Ba₂Ir₃O₈ (barium iridium oxide) in C2/m, no. 12, (001) biaxial strain, ε = +1.2% by DFT-r2SCAN (remark: doubtful: the average over energy may be far from the value at the Fermi level itself, and can even change the other way) -> density of states within about 0.4 eV of the Fermi level 0.449 states/eV per atom
Sc2W2BC2 in P1, +1.6% biaxial strain in the (001) plane by HSE03 -> density of states within about 0.4 eV of the Fermi level 0.360 states/eV per atom
Mg5Ag6Al in Immm by MS0 -> density of states within about 0.4 eV of the Fermi level 0.257 states/eV per atom
Ba₃CaRu₂O₉ (barium calcium ruthenium oxide) in P3̄m1, no. 164 by OFR2 -> density of states within about 0.4 eV of the Fermi level 0.601 states/eV per atom
Mo₃VS₈ (molybdenum vanadium sulfide) in P6̄m2, no. 187 by rev-vdW-DF2+SOC -> density of states within about 0.4 eV of the Fermi level 0.179 states/eV per atom, largest spin moment on one atom 0.642 μB, largest orbital moment on one atom, in size 0.001 μB
intermetallic Ta₃Nb₄Fe in P4/mmm, no. 123, AFM, alternating (110) planes by DFT-r2SCAN -> density of states within about 0.4 eV of the Fermi level 1.102 states/eV per atom, largest spin moment on one atom 1.736 μB
Fe5Co2Ni5 in C2/m, +1.12% shear strain between [010] and [001] by DFT-PBEsol -> density of states within about 0.4 eV of the Fermi level 0.980 states/eV per atom, spin polarisation near the Fermi level -43.48 %, largest spin moment on one atom 2.664 μB, energy relative to the unstrained cell 0.570 meV/atom, shear stress 1.512 GPa
intermetallic Ta₅CoRu₅Pt in Imm2, no. 44 by DFT-PBEsol -> density of states within about 0.4 eV of the Fermi level 0.781 states/eV per atom
AgCuGeHgSe₄ in Ama2, no. 40, uniaxial [100] strain of +2.4% by DFT-PBEsol -> density of states within about 0.4 eV of the Fermi level 0.416 states/eV per atom, energy relative to the unstrained cell 1.945 meV/atom, uniaxial stress, positive in tension 1.163 GPa
HfTi₇S₈ (hafnium titanium sulfide) in P6̄m2, no. 187 by MVS (remark: doubtful: the average over energy may be far from the value at the Fermi level itself, and can even change the other way) -> density of states within about 0.4 eV of the Fermi level 0.234 states/eV per atom
Sr2Mg2ZnAu3In4 in Cm by DFT (LDA) -> density of states within about 0.4 eV of the Fermi level 0.387 states/eV per atom
CaRuCuSi₂ (calcium ruthenium copper silicide) in F222, no. 22, I4̄m2-ordered by vdW-DF2 -> density of states within about 0.4 eV of the Fermi level 0.554 states/eV per atom